Formula	Space group	Functional	Remark	Result
C₅H₈LiNO₄	#1	r²SCAN	signs depend on the cell's orientation	SHG coefficient d11 -0.13 pm/V; SHG coefficient d32 -0.12 pm/V; SHG coefficient d13 0.08 pm/V; SHG coefficient d23 0.00 pm/V
Y₁₃Lu₃O₂₄	#5	r²SCAN	signs depend on the cell's orientation	SHG coefficient d23 0.24 pm/V; SHG coefficient d16 -0.18 pm/V; SHG coefficient d22 -0.06 pm/V; SHG coefficient d14 0.01 pm/V
HfP₂S₆	#146	r²SCAN	signs depend on the cell's orientation	SHG coefficient d22 7.35 pm/V; SHG coefficient d33 -0.77 pm/V; SHG coefficient d31 -0.62 pm/V; SHG coefficient d11 0.31 pm/V
Ca4MgAl2Si3O14	P1	r²SCAN	signs depend on the cell's orientation	SHG coefficient d13 -0.25 pm/V; SHG coefficient d22 -0.24 pm/V; SHG coefficient d12 0.21 pm/V; SHG coefficient d33 -0.17 pm/V; SHG coefficient d14 0.15 pm/V; SHG coefficient d23 0.15 pm/V
TiHf₇O₁₆	#1	r²SCAN	signs depend on the cell's orientation	SHG coefficient d31 -0.51 pm/V; SHG coefficient d14 -0.42 pm/V; SHG coefficient d32 0.37 pm/V; SHG coefficient d33 0.15 pm/V
GaCuSeS	#9	r²SCAN	signs depend on the cell's orientation	SHG coefficient d31 -34.8 pm/V; SHG coefficient d32 31.3 pm/V; SHG coefficient d13 -15.6 pm/V; SHG coefficient d11 -13.3 pm/V; SHG coefficient d12 -5.72 pm/V; SHG coefficient d33 -3.00 pm/V
CaTeO₃	#4	r²SCAN	signs depend on the cell's orientation	SHG coefficient d22 1.99 pm/V; SHG coefficient d23 1.00 pm/V; SHG coefficient d14 -0.40 pm/V; SHG coefficient d16 -0.14 pm/V
RbMg(CO3)F	P-62m	r²SCAN	signs depend on the cell's orientation	SHG coefficient d11 -0.77 pm/V
ZrMgBa₂S₅	#36	r²SCAN	signs depend on the cell's orientation	SHG coefficient d31 -3.81 pm/V; SHG coefficient d32 0.83 pm/V; SHG coefficient d33 -0.53 pm/V
TlSrVO4	P212121	r²SCAN	signs depend on the cell's orientation	SHG coefficient d14 0.14 pm/V
C₄H₆FN₃Zn	#122	r²SCAN	signs depend on the cell's orientation	SHG coefficient d14 -0.08 pm/V
BiHSe₂O₆	#36	r²SCAN	signs depend on the cell's orientation	SHG coefficient d33 2.07 pm/V; SHG coefficient d32 0.79 pm/V; SHG coefficient d31 0.55 pm/V
NH₄BePO₄	#33	r²SCAN	signs depend on the cell's orientation	SHG coefficient d32 0.40 pm/V; SHG coefficient d33 -0.26 pm/V; SHG coefficient d31 0.22 pm/V
InScBi₂O₆	#146	r²SCAN	signs depend on the cell's orientation	SHG coefficient d31 -6.40 pm/V; SHG coefficient d33 -5.57 pm/V; SHG coefficient d22 -0.87 pm/V; SHG coefficient d11 0.73 pm/V
AlGaBaO₄	#5	r²SCAN	signs depend on the cell's orientation	SHG coefficient d23 1.13 pm/V; SHG coefficient d22 -0.53 pm/V; SHG coefficient d16 -0.45 pm/V; SHG coefficient d14 -0.36 pm/V
MoWSeS₃	#156	r²SCAN	signs depend on the cell's orientation	SHG coefficient d22 -3.36 pm/V; SHG coefficient d33 1.60 pm/V; SHG coefficient d31 1.36 pm/V
SnCdNa₂S₄	#82	r²SCAN	signs depend on the cell's orientation	SHG coefficient d14 9.19 pm/V; SHG coefficient d31 0.93 pm/V
La₂BaS₄	#122	r²SCAN	signs depend on the cell's orientation	SHG coefficient d14 5.45 pm/V
Bi₂Ba₅O₁₀	#9	r²SCAN	signs depend on the cell's orientation	SHG coefficient d11 7.40 pm/V; SHG coefficient d32 -6.94 pm/V; SHG coefficient d31 5.95 pm/V; SHG coefficient d13 -3.37 pm/V; SHG coefficient d12 1.43 pm/V; SHG coefficient d33 -0.13 pm/V
Zn2Si2SbAs3	C2	r²SCAN	signs depend on the cell's orientation	SHG coefficient d23 -90.2 pm/V; SHG coefficient d16 86.0 pm/V; SHG coefficient d14 -76.3 pm/V; SHG coefficient d22 -14.3 pm/V
In₅AgSe₈	#111	r²SCAN	signs depend on the cell's orientation	SHG coefficient d14 -50.3 pm/V
PtNa₂S₂	#36	r²SCAN	signs depend on the cell's orientation	SHG coefficient d31 21.0 pm/V; SHG coefficient d33 6.71 pm/V; SHG coefficient d32 0.26 pm/V
SnGaAgTe₄	#82	r²SCAN	signs depend on the cell's orientation	SHG coefficient d14 192 pm/V; SHG coefficient d31 -60.9 pm/V
ZnCdS₂	#115	r²SCAN	signs depend on the cell's orientation	SHG coefficient d31 -12.7 pm/V
BaP₂F₁₂	#1	r²SCAN	signs depend on the cell's orientation	SHG coefficient d22 0.41 pm/V; SHG coefficient d16 -0.32 pm/V; SHG coefficient d14 -0.17 pm/V; SHG coefficient d23 -0.04 pm/V; SHG coefficient d31 -0.01 pm/V; SHG coefficient d33 0.01 pm/V
PtMgO₃	#161	r²SCAN	signs depend on the cell's orientation	SHG coefficient d22 -19.4 pm/V; SHG coefficient d31 -15.0 pm/V; SHG coefficient d33 10.3 pm/V
defect chalcopyrite Al₂CdSe₄	#82	r²SCAN	signs depend on the cell's orientation	SHG coefficient d14 -15.5 pm/V; SHG coefficient d31 -3.35 pm/V
SeS	C2	r²SCAN	signs depend on the cell's orientation	SHG coefficient d16 -24.7 pm/V; SHG coefficient d14 -23.1 pm/V; SHG coefficient d22 -7.60 pm/V; SHG coefficient d23 -6.70 pm/V
InLa₃S₆	#36	r²SCAN	signs depend on the cell's orientation	SHG coefficient d33 -8.41 pm/V; SHG coefficient d31 5.99 pm/V; SHG coefficient d32 5.31 pm/V
ZnBaOTe	#186	r²SCAN	signs depend on the cell's orientation	SHG coefficient d33 -5.84 pm/V; SHG coefficient d31 0.64 pm/V
half-Heusler CoTiSb	-	r²SCAN	signs depend on the cell's orientation	SHG coefficient d14 23.5 pm/V
Ti₃Sc₄O₁₂	#1	r²SCAN	signs depend on the cell's orientation	SHG coefficient d11 6.61 pm/V; SHG coefficient d12 2.50 pm/V; SHG coefficient d13 1.99 pm/V; SHG coefficient d16 -1.68 pm/V; SHG coefficient d31 0.97 pm/V; SHG coefficient d33 -0.50 pm/V